Calculated properties

[r2SCAN meta-GGA] (100)-oriented NiSi₂P₃ surface (space group No. 44), 5.2 Å film: density of states within about 0.2 eV of the Fermi level = 0.372 states/eV per atom
[r2SCAN meta-GGA] (110)-oriented Ru₃Sr₂O₈ surface (space group No. 12), 16.2 Å film: mean distance to the nearest neighbour = 2.023 Å, distance between the film's outermost nuclei = 15.12 Å, shortest distance between two atoms = 1.778 Å
[HISS] In3Ga2P4Sb (space group Cm), (010) surface, 8.2 Å film (remark: doubtful: it includes the strain energy of another functional's geometry): surface energy = 0.71 J/m²
[vdW-DF-cx] CrIrSc₂O₈ (space group No. 65): density of states within about 0.4 eV of the Fermi level = 0.479 states/eV per atom, spin polarisation near the Fermi level = 18.29 %, largest spin moment on one atom = 1.388 μB
[HSE06 hybrid DFT] (110)-oriented LaCaS₂ surface (space group No. 123), 11.5 Å film (remark: doubtful: it includes the strain energy of another functional's geometry): surface energy = 0.55 J/m²
[HLE17] AgAl3 (space group P4/nmm), (100) surface, 12.9 Å film: work function = 4.75 eV
[DFT (PBEsol)] InCdAsS (space group No. 160), Cu substituting for Cd, 1 in 7: substitution energy = 1.22 eV
[DFT (PBEsol)] Ni₅Fe₃ (space group No. 65): computed band gap = 0.00 eV
[AM05] Al₃Pt₂ (space group No. 164): density of states within about 0.4 eV of the Fermi level = 0.191 states/eV per atom
[DFT (PBEsol)] TaZr₃Ca₄N₈ (space group No. 166), As substituting for N (next to 3 Ca and 3 Zr), 1 in 16: density of states within about 0.4 eV of the Fermi level = 0.140 states/eV per atom
[r2SCAN meta-GGA] AlGa3Se6 (space group Cm): formation energy = -0.77 eV per atom
[PET-OMat-S (machine-learned potential)] Ni₃Pt₃Co (space group No. 160): formation energy = -0.01 eV per atom
[r²SCAN+SOC] AgAuMg₂Ba (space group No. 107), Sr substituting for Ba, 1 in 5 (remark: doubtful: it includes the strain energy of another functional's geometry): substitution energy = -0.04 eV
[r²SCAN+rVV10] sudovikovite (PtSe₂), Sc substituting for Pt, 1 in 9 (remark: doubtful: it includes the strain energy of another functional's geometry): substitution energy = -2.65 eV
[HSE06 hybrid DFT] Ni₂La₂GeSi (space group No. 187), Co substituting for Ni (next to 3 Ge), 1 in 8: density of states within about 0.4 eV of the Fermi level = 0.656 states/eV per atom
[HSE06 hybrid DFT] AuZr (space group No. 129), In substituting for Au, 1 in 16: density of states within about 0.4 eV of the Fermi level = 0.404 states/eV per atom
[DFT (PBEsol)] AgLi₂FrS₂ (space group No. 12) (remark: doubtful: the cell and its end members may not have kept one structure): energy of mixing from FrLi3S2 and FrAg3S2 in the P-3m1 structure = -21.19 meV/atom
[HSE06 hybrid DFT] SrMg2As2 (space group P-3m1), (10-11) surface, 16.9 Å film: mean distance to the nearest neighbour = 2.756 Å, distance between the film's outermost nuclei = 14.94 Å, shortest distance between two atoms = 2.590 Å
[SevenNet-0 (machine-learned potential)] Li₆AsSb (space group No. 187): volume = 18.2 Å³ per atom
[PET-OMat-S+D3(BJ) (machine-learned potential)] Ga₃In₂P₂Sb₃ (space group No. 8): formation energy = -0.12 eV per atom
[GFN1-xTB (tight binding)] GeSi₁₅ (space group No. 146): density of states within about 0.4 eV of the Fermi level = 0.232 states/eV per atom
[DFT (PBEsol)] NiSO₄ (space group No. 63), neutral S self-interstitial, 48-atom cell, from the pure elements (remark: not the ground state): formation energy = 3.74 eV
[HSE06 hybrid DFT] FeMn₃, (0001) slab, about 12 Å thick ({0001} on the underlying hexagonal axes), with Co for the outermost Fe: computed band gap = 0.00 eV
[PET-OMAD-S (machine-learned potential)] In₃Al₅Hg₂Sb₈Te₂ (space group No. 6): shear modulus (Hill average) = 21.40 GPa, Young's modulus (Hill average) = 55.39 GPa, highest zone-centre vibration of the computed cell = 306.9 cm⁻¹, energy of mixing from HgIn4Sb4Te and HgAl4Sb4Te in the R3m structure = 5.414 meV/atom, Poisson's ratio (Hill average) = 0.294, longitudinal speed of sound in a polycrystal = 3.642 km/s
[r2SCAN meta-GGA] CrBa₃N₃ (space group No. 176), C substituting for N, 1 in 12: density of states within about 0.4 eV of the Fermi level = 0.097 states/eV per atom, spin polarisation near the Fermi level = -11.36 %, net spin moment of the cell = 0.990 μB, largest spin moment on one atom = 0.033 μB
[DFT (PBEsol)] (100)-oriented PdRhLaSbAs surface (space group No. 129), 13.4 Å film: work function = 4.16 eV
[SevenNet-0 (machine-learned potential)] Ag4Al (space group C2/m), Au substituting for Ag, 1 in 24: substitution energy = -0.34 eV
[EAM (force field)] (110)-oriented Al₃CuAg₄ surface (space group No. 10), 9.8 Å film: surface energy = 1.07 J/m²
[HSE12] (110)-oriented Ba₄SbBr₅ surface (space group No. 12), 9.5 Å film: electron affinity = 1.92 eV
[r2SCAN meta-GGA] Hg3S2Te (space group Cc): shortest distance between two atoms = 2.549 Å
[MS-B86bl] (110)-oriented PdPt₂ surface (space group No. 139), 9.8 Å film: density of states within about 0.2 eV of the Fermi level = 1.720 states/eV per atom
[DFT (PBEsol)] Al (space group P4132), Zn substituting for Al (site 1 of 2), 1 in 40 (remark: doubtful): density of states within about 0.4 eV of the Fermi level = 0.393 states/eV per atom